compound & space group & theory & ΔHf [eV/atom] \\
\hline
C2NbTa & P3m1 & PBEsol & 0.0 \\